formula & symmetry & functional & remark & heat of formation [eV/atom] \\
\hline
AgLa2Sc & P4mm & HSE06 & doubtful: it includes the strain energy of another functional's geometry & -0.08 \\